Computed values

Formula & Symmetry & System & Method & Remark & Result \\
\hline
orthorhombic ordered InP0.5As0.5 & Pca21, orthorhombic & - & PET-OMAD-S (machine-learned potential) & - & bulk modulus 57 GPa \\
Pd3Ni3In14 & R3m & - & r2SCAN+rVV10 & - & density of states within about 0.4 eV of the Fermi level 0.249 states/eV per atom \\
monoclinic VSnPt2Se8 & P2/m, monoclinic & Nb_Sn, 1 out of 4 & r2SCAN+rVV10 & - & lattice constant a 6.429 Å; lattice constant b 3.714 Å; lattice constant c 11.02 Å; mean distance from the doped site to its 6 nearest neighbours 2.599 Å; change in volume per atom 0.133 % \\
hexagonal AuCoO2 & P63/mmc, hexagonal & Mn_Co, 1 out of 8 & r2SCAN+rVV10 & doubtful: the cell isn't fully relaxed & net spin moment of the cell 13.3 μB; largest spin moment on one atom 2.788 μB \\
NbIrB3 & Cmcm & - & PET-MAD-S 1.6 (machine-learned potential) & - & shear modulus (Hill average) 136.7 GPa; Young's modulus (Hill average) 351.9 GPa; Poisson's ratio (Hill average) 0.287; longitudinal speed of sound in a polycrystal 6.434 km/s; transverse speed of sound in a polycrystal 3.518 km/s; elastic Debye temperature 550.6 K \\
tetragonal Y5AgCu2 & I4/mcm, tetragonal & Cu_Y[0] (12-fold site), 32 atoms per supercell & r2SCAN+D3(BJ) & - & density of states within about 0.4 eV of the Fermi level 1.051 states/eV per atom \\
orthorhombic HgP2(100) surface & Pna21, orthorhombic & 4.9 Å slab & HSE06 & - & calculated smallest direct gap 2.097 eV \\
Ga2V2O7 & C2/m & - & r2SCAN & - & net moment 0.18 μB per atom \\
hexagonal Ba2AuCuAs2(11-20) surface & P-6m2, hexagonal & 8.8 Å slab & vdW-DF-C09 & - & electron affinity 2.41 eV \\
LuCuO2 & R-3m & (11-20) surface, 6.8 Å film & MS1 & - & electron affinity 1.99 eV \\
monoclinic SnGe5Se3Te3 & Cm, monoclinic & - & SCAN & doubtful: it includes the strain energy of another functional's geometry & energy of formation -0.13 eV per atom \\
monoclinic Hf2TiGeO8 & P2/m, monoclinic & Nb_Hf, 1 out of 4 & r2SCAN & doubtful & substitution energy 2.85 eV \\
rhombohedral Sc4Rh2PdZn & R-3m, rhombohedral & Pd_Rh[0], supercell size: 32 atoms, reference: pure elements & r2SCAN & - & defect formation energy 0.21 eV \\
TaNb3S8 & R-3m & - & r2SCAN & - & density of states within about 0.4 eV of the Fermi level 0.502 states/eV per atom \\
tetragonal La4Fe2AlGaC2 & I4/mmm, tetragonal & - & r2SCAN+rVV10 & - & calculated band gap 0.00 eV \\
tetragonal ordered NiZr0.625Ti0.375 & I4/mmm, tetragonal & - & EAM (force field) & - & shear modulus (Hill average) 49.64 GPa; Young's modulus (Hill average) 132.5 GPa; highest zone-centre vibration of the computed cell 285.3 cm⁻¹; Poisson's ratio (Hill average) 0.334; longitudinal speed of sound in a polycrystal 5.186 km/s; transverse speed of sound in a polycrystal 2.587 km/s \\
hexagonal Ti4Ir3 & P63/m, hexagonal & Ir_Ti[0] (next to 5 Ir and 7 Ti), in the titanium-rich limit, using a cell of 28 atoms & HSE06 & doubtful: it includes the strain energy of another functional's geometry & defect formation energy 1.79 eV \\
rhombohedral KClF2 & R-3m, rhombohedral & - & SCAN+rVV10 & doubtful: it includes the strain energy of another functional's geometry & energy of formation -1.88 eV per atom \\
monoclinic BiSO3F(010) surface & P21/m, monoclinic & 7.1 Å slab & PBEsol & - & electron affinity 3.23 eV \\
Mn2Co4Au2N & I4/mmm & - & r2SCAN & - & net moment 1.40 μB per atom \\
YB2C & Pbam & - & HSE06 & - & calculated band gap 0.00 eV \\
In2CoNiSb2 & - & film, in (11-20) orientation,, approximately 9 Å thick, {110} in cubic notation & HISS & - & calculated band gap 0.00 eV \\
monoclinic TaW2S4Se2 & Cm, monoclinic & - & r2SCAN+D3(BJ) & - & energy of formation -0.95 eV per atom \\
antifluorite potassium hexabromoiridate(111) surface & - & 17.6 Å slab & HSE06 & - & calculated band gap 0.00 eV \\